Task: estimate the r2SCAN+D3(BJ) result for a neutral Bi vacancy (site 3 of 3) in Ba5Bi3O [Fmmm, orthorhombic] (36-atom simulation cell) (remark: doubtful: a missing or small moment may come from starting with too little spin, or none).
Answer: theoretical occupied-unoccupied gap 0.000 eV

Task: estimate the HSE06+D3(BJ) result for neutral antisite S on the W sublattice (next to 6 S) in WSTe [P-6m2, hexagonal] (24-atom simulation cell).
Answer: theoretical occupied-unoccupied gap 0.000 eV

Task: estimate the rVV10 result for a neutral Te vacancy (site 5 of 8) in Sn2BiSb3Te8 [Cm, monoclinic] (42-atom simulation cell).
Answer: theoretical occupied-unoccupied gap 0.199 eV

Task: estimate the DFT-r2SCAN result for P on the Se site (next to 4 Hg) in Hg2ZnSe3 [P3m1, trigonal] (sublattice concentration 1/12).
Answer: theoretical occupied-unoccupied gap 0.000 eV

Task: estimate the DFT-HSE06 result for silver thioarsenate (Ag3AsS4) [Pmn21, orthorhombic].
Answer: theoretical occupied-unoccupied gap 1.650 eV

Q: What does AM05 give for Sr on the Mg site (3-fold site) in low-pressure magnesium boron nitride (sublattice concentration 1/24)?
A: The theoretical occupied-unoccupied gap is 0.209 eV.

Task: estimate the AM05 result for a neutral Te vacancy in Rb5NaO2Te [P4/mmm] (36-atom cell) (remark: doubtful: the moment doesn't fit the electron count, so bands are partly filled on this k-mesh).
Answer: theoretical occupied-unoccupied gap 0.000 eV

Task: estimate the HISS result for O on the S site in LiSbS [P21/m, monoclinic] (sublattice concentration 1/8).
Answer: theoretical occupied-unoccupied gap 0.000 eV

Task: estimate the DFT (LDA) result for Sn7Ge9 [P3m1, trigonal].
Answer: theoretical occupied-unoccupied gap 0.000 eV

Q: What does SOGGA11 give for K2H2VOF5 [C2/c, monoclinic]?
A: The theoretical occupied-unoccupied gap is 0.100 eV.

Task: estimate the DFT-PBEsol result for Pt substituting for Ag in AgGaTe2 [I-42d] (1 in 10).
Answer: theoretical occupied-unoccupied gap 0.000 eV

Q: What does r2SCAN+rVV10 give for Cd on the Co site in Cr2CoGaO6 [R3, rhombohedral] (sublattice concentration 1/4)?
A: The theoretical occupied-unoccupied gap is 0.000 eV.

Task: estimate the DFT-r2SCAN result for a neutral Al interstitial in GaAl7N7As [Pm] (32-atom cell).
Answer: theoretical occupied-unoccupied gap 0.000 eV

Task: estimate the DFT-HSE06 result for Hg5SeTe4 [I-4, tetragonal].
Answer: theoretical occupied-unoccupied gap 0.000 eV

Q: What does DFT-HSE06 give for In4AlSb5 [I-4, tetragonal]?
A: The theoretical occupied-unoccupied gap is 0.712 eV.

Q: What does DFT-PBEsol give for Ti on the Sc site in a sheet of scandium oxybromide (ScOBr) (sublattice concentration 1/8)?
A: The theoretical occupied-unoccupied gap is 0.065 eV.

Q: What does DFT-PBEsol give for Cr substituting for Ca in titanite-type CaGe2O5 [C2/c] (1 in 4)?
A: The theoretical occupied-unoccupied gap is 0.000 eV.

Q: What does DD-RSH-CAM give for LiSrCuF6 [P312, trigonal]?
A: The theoretical occupied-unoccupied gap is 9.537 eV and the largest single-site spin moment (m_max) is 1.619 Bohr magnetons.

Task: estimate the evGW0@r2SCAN result for P on the O site (site 2 of 3) in CsLi2H3O3 [P21/m, monoclinic] (8.33% P doping).
Answer: theoretical occupied-unoccupied gap 3.623 eV

Task: estimate the DFT-HSE06 result for neutral antisite Tl on the Br sublattice (next to 1 In, 2 Rb and 3 Tl) in RbTl2InBr4 [P2/m, monoclinic] (32-atom simulation cell).
Answer: theoretical occupied-unoccupied gap 0.153 eV

Task: estimate the DFT (LDA) result for Sb substituting for Bi (3-fold site) in Bi2Te2S [P-1] (1 in 12).
Answer: theoretical occupied-unoccupied gap 0.124 eV

Q: What does DFT-PBEsol give for Au on the Si site in hexagonal tungsten disilicide [P6222, hexagonal] (sublattice concentration 1/18)?
A: The theoretical occupied-unoccupied gap is 0.000 eV.

Q: What does DFT (LDA) give for a neutral Cd vacancy in chalcopyrite cadmium germanium arsenide [I-42d, tetragonal] (32-atom simulation cell)?
A: The theoretical occupied-unoccupied gap is 0.000 eV.

Q: What does DFT-HSE06 give for Fe substituting for Mn in TiMnCoSn [F-43m] (1 in 8) (remark: doubtful: the moment doesn't fit the electron count, so bands are partly filled on this k-mesh)?
A: The theoretical occupied-unoccupied gap is 0.000 eV, the total spin magnetic moment of the cell is 33.25 Bohr magnetons and the largest single-site spin moment (m_max) is 3.857 Bohr magnetons.

Task: estimate the DSH result for Nb substituting for Ti in Hf2TiSiC4 [P3m1] (1 in 4).
Answer: theoretical occupied-unoccupied gap 0.000 eV and largest single-site spin moment (m_max) 0.033 Bohr magnetons

Task: estimate the DFT-r2SCAN result for Sn substituting for In in Ba3In2As4 [C2/m] (1 in 6).
Answer: theoretical occupied-unoccupied gap 0.000 eV

Task: estimate the HISS+SOC result for a neutral Te vacancy (site 3 of 7) in Ge2Sb4STe7 [Cm, monoclinic] (42-atom simulation cell).
Answer: theoretical occupied-unoccupied gap 0.120 eV

Task: estimate the AM05 result for Pb substituting for In (site 2 of 5) in In5GaP4Sb2 [Cm] (1 in 15).
Answer: theoretical occupied-unoccupied gap 0.000 eV

Q: What does DD-r2SCANH give for a neutral N vacancy (next to 1 Al, 2 Ga and 1 Y) in YGaAl2N4 [Pm] (32-atom cell)?
A: The theoretical occupied-unoccupied gap is 1.388 eV, the total spin magnetic moment of the cell is 1 Bohr magnetons and the largest single-site spin moment (m_max) is 0.067 Bohr magnetons.

Q: What does rMS-RPBEl give for chalcopyrite zinc tin arsenide?
A: The theoretical occupied-unoccupied gap is 0.058 eV.

Q: What does DFT-HSE06 give for a neutral Te vacancy (site 4 of 4) in In7GaTe8 [C2, monoclinic] (32-atom simulation cell)?
A: The theoretical occupied-unoccupied gap is 0.000 eV.

Q: What does DFT-PBEsol give for P on the Te site (site 1 of 4) in Ge4STe3 [Cm, monoclinic] (sublattice concentration 1/12)?
A: The theoretical occupied-unoccupied gap is 0.000 eV.